Simulation summary

Within hybrid DFT (HSE06), the N interstitial (Nᵢ) in monoclinic Ga₂O₃ (charge +2, spin 1/2, about C1 symmetry, nucleus: Ga with 4 O at 1.83 to 1.89 Å, 2.86 Å from the atom with the most spin) (remark: the isotropic part lacks core polarization) is found to have a smallest-magnitude principal value of the ⁶⁹Ga hyperfine tensor of -6.47 MHz, an intermediate-magnitude principal value of the ⁶⁹Ga hyperfine tensor of -9.15 MHz and a principal value of A(⁶⁹Ga) with the greatest magnitude of -9.61 MHz.
The vacancy–Si complex (V_Ga–Si_Ga) in wurtzite GaN (charge +1, spin 3/2, about C1 symmetry, nucleus: Ga with 4 N at 1.92 to 1.98 Å, 5.16 Å from the atom with the most spin) was studied in hybrid DFT (HSE06) (remark: a state with opposed spins is lower; the ground state is unsure; the isotropic part lacks core polarization), where its smallest-magnitude principal value of the ⁶⁹Ga hyperfine tensor equals -37.2 MHz, its intermediate-magnitude principal value of the ⁶⁹Ga hyperfine tensor equals -37.7 MHz and its principal value of A(⁶⁹Ga) with the greatest magnitude equals -38.6 MHz.
The F–Sn complex (Fᵢ–Sn_Ga) in InGaZnO₄ [P2/m] (Ga and Zn ordered in rows, charge +1, spin 1/2, about Cs symmetry, nucleus: Ga with 4 O at 1.81 to 1.86 Å, 1.81 Å from the atom with the most spin) was studied in hybrid DFT (HSE06) (remark: the isotropic part lacks core polarization), where its smallest-magnitude principal value of the ⁶⁹Ga hyperfine tensor equals -73.4 MHz, its intermediate-magnitude principal value of the ⁶⁹Ga hyperfine tensor equals -76.7 MHz and its principal value of A(⁶⁹Ga) with the greatest magnitude equals -77.9 MHz.